{"compound": "Al5Cu2Ni2Rh", "space_group": "P4mm", "method": "LDA", "DOS within ~0.2 eV of EF [states/eV per atom]": 0.350}
{"compound": "AlIn2CuO5", "space_group": "P3m1", "method": "rev-vdW-DF2", "DOS within ~0.2 eV of EF [states/eV per atom]": 0.247}
{"compound": "AlZr3Se", "space_group": "Cmcm", "method": "HSEsol", "DOS within ~0.2 eV of EF [states/eV per atom]": 0.430}
{"compound": "Ba3Ge2Si2", "space_group": "Immm", "method": "rVV10", "DOS within ~0.2 eV of EF [states/eV per atom]": 0.593}
{"compound": "AuPd", "space_group": "R-3m", "system": "-3% (11-20) biaxial strain", "method": "r²SCAN", "DOS within ~0.2 eV of EF [states/eV per atom]": 0.655, "average Fermi velocity [10⁵ m/s]": 4.951, "energy difference ΔE with respect to the unstrained lattice [meV/atom]": 19.66, "mean biaxial stress (tension positive) [GPa]": -6.209}
{"compound": "FeSc2CaSe6", "space_group": "R-3", "method": "WC", "DOS within ~0.2 eV of EF [states/eV per atom]": 0.694, "near-EF spin polarization [%]": 21.27, "highest spin moment of any atom [μB]": 2.951}
{"compound": "Zn2CuPdEu4", "space_group": "P-6m2", "method": "HSE06+D3(BJ)", "remark": "doubtful", "DOS within ~0.2 eV of EF [states/eV per atom]": 0.593}
{"compound": "Zn3Sn", "space_group": "Pm-3m", "method": "HSE06", "DOS within ~0.2 eV of EF [states/eV per atom]": 0.339}
{"compound": "Cr4SiC2P", "space_group": "P-6m2", "system": "with the lattice vectors of Nb4SiC2P", "method": "v2-sregTM", "DOS within ~0.2 eV of EF [states/eV per atom]": 0.554, "near-EF spin polarization [%]": 34.90, "highest spin moment of any atom [μB]": 2.699}
{"compound": "mercury(II) selenide", "space_group": "I-43m", "method": "LDA", "DOS within ~0.2 eV of EF [states/eV per atom]": 0.127}
{"compound": "Al3AgPr", "space_group": "I4mm", "system": "+1.5% (100) biaxial strain", "method": "PBEsol+SOC", "DOS within ~0.2 eV of EF [states/eV per atom]": 1.780, "highest spin moment of any atom [μB]": 1.957, "maximum on-site orbital magnetic moment (absolute value) [μB]": 1.572}
{"compound": "AlPt2Ti", "space_group": "P4/mmm", "method": "HISS", "DOS within ~0.2 eV of EF [states/eV per atom]": 0.295, "average Fermi velocity [10⁵ m/s]": 6.125, "G_Hill [GPa]": 100.2, "VRH-averaged elastic modulus E [GPa]": 260.9, "c11 [GPa]": 364.3, "c12 [GPa]": 120.5}
{"compound": "W5V2", "space_group": "I4/mmm", "method": "GGA-PBEsol", "DOS within ~0.2 eV of EF [states/eV per atom]": 0.501}
{"compound": "Pd3Ni3Co2", "space_group": "P2/m", "system": "+2% uniaxial deformation along [010]", "method": "BEEF-vdW", "DOS within ~0.2 eV of EF [states/eV per atom]": 1.152, "near-EF spin polarization [%]": -74.59, "highest spin moment of any atom [μB]": 1.858}
{"compound": "Cr2TaC", "space_group": "Cmmm", "method": "LDA", "DOS within ~0.2 eV of EF [states/eV per atom]": 0.936, "average Fermi velocity [10⁵ m/s]": 2.261}
{"compound": "AlNi4Y2Si3", "space_group": "P-4m2", "method": "vdW-DF-C09", "DOS within ~0.2 eV of EF [states/eV per atom]": 0.547}
{"compound": "LaKAs", "space_group": "Imm2", "method": "LDA", "DOS within ~0.2 eV of EF [states/eV per atom]": 0.619}
{"compound": "W4Ta3Hf", "space_group": "P4/mmm", "method": "TPSS", "DOS within ~0.2 eV of EF [states/eV per atom]": 0.944}
{"compound": "Ga3Au5", "space_group": "P4/mmm", "method": "GGA-PBEsol", "DOS within ~0.2 eV of EF [states/eV per atom]": 0.301}
{"compound": "Ga4LaCa", "space_group": "F-43m", "method": "r2SCAN+SOC", "DOS within ~0.2 eV of EF [states/eV per atom]": 0.532}
{"compound": "Ga3ZnNi4La2", "space_group": "P-4m2", "system": "-2.4% uniaxial deformation along [110]", "method": "r²SCAN", "DOS within ~0.2 eV of EF [states/eV per atom]": 0.761, "tension-positive uniaxial stress [GPa]": -0.038}
{"compound": "Bi4CuPd3Sr2", "space_group": "P-4m2", "method": "HISS", "DOS within ~0.2 eV of EF [states/eV per atom]": 0.377}
{"compound": "In3CuLu4", "space_group": "P4/mmm", "system": "+1.6% (001) biaxial strain", "method": "r²SCAN", "remark": "doubtful", "DOS within ~0.2 eV of EF [states/eV per atom]": 0.594, "energy difference ΔE with respect to the unstrained lattice [meV/atom]": 2.753}
{"compound": "Bi3In3Au", "space_group": "I4mm", "method": "HSE06", "remark": "doubtful", "DOS within ~0.2 eV of EF [states/eV per atom]": 0.445}
{"compound": "vanadium hemicarbide", "space_group": "I4/mcm", "method": "LDA", "DOS within ~0.2 eV of EF [states/eV per atom]": 0.475}
{"compound": "VSiSe", "space_group": "P4/nmm", "system": "with the lattice vectors of NbSiSe", "method": "rev-vdW-DF2", "DOS within ~0.2 eV of EF [states/eV per atom]": 0.577}
{"compound": "In4CuAu2", "space_group": "R-3m", "system": "with the lattice vectors of Au2CuSn4", "method": "BEEF-vdW", "DOS within ~0.2 eV of EF [states/eV per atom]": 0.434}
{"compound": "Al5Ru2Co2Rh", "space_group": "P4/mmm", "method": "r²SCAN", "remark": "doubtful", "DOS within ~0.2 eV of EF [states/eV per atom]": 0.403}
{"compound": "AuCaSb", "space_group": "P63mc", "method": "rVV10", "DOS within ~0.2 eV of EF [states/eV per atom]": 0.087}
{"compound": "CuAu7", "space_group": "I4/mmm", "method": "HISS", "remark": "doubtful", "DOS within ~0.2 eV of EF [states/eV per atom]": 0.224}
{"compound": "Pd2PtFe", "space_group": "P3m1", "method": "v2-sregTM", "DOS within ~0.2 eV of EF [states/eV per atom]": 0.850, "average Fermi velocity [10⁵ m/s]": 4.029, "near-EF spin polarization [%]": -11.31, "highest spin moment of any atom [μB]": 3.012}
{"compound": "Au2Nb3", "space_group": "I4/mmm", "method": "AM05", "DOS within ~0.2 eV of EF [states/eV per atom]": 0.698}